Calculated properties

Crystal  Space group  Method  Mobility of holes at 600 K by AMSET [cm²/(V s)]  Peak power factor with holes at 600 K by AMSET [μW/(cm K²)]  Seebeck coefficient with 10¹⁹ holes per cm³ at 600 K by AMSET [μV/K]  Peak figure of merit with holes at 600 K for an assumed lattice  Mobility of holes at 600 K by AMSET along the second-best axis [cm²/(V s)]  Rate at which polar phonons scatter holes in the pure crystal at 600 K [per ps]
wurtzite LiCl  -  AMSET without the carriers' screening of phonons (r2SCAN's bands fitted to HSE06's, with spin-orbit coupling)  1  2.5  528  0.13  1  677.3
Ag2In2TeS3  #5  AMSET without the carriers' screening of phonons (r2SCAN's bands fitted to HSE06's, with spin-orbit coupling)  7  5.9  427  0.28  6  179.9
Zn2PN3  #36  AMSET without the carriers' screening of phonons (r2SCAN's bands fitted to HSE06's, with spin-orbit coupling)  10  12.4  452  0.49  11  165.2
NaNbSe2  P63/mmc  AMSET without the carriers' screening of phonons (r2SCAN's bands fitted to HSE06's, with spin-orbit coupling)  63  29.7  406  1.10  72  38.6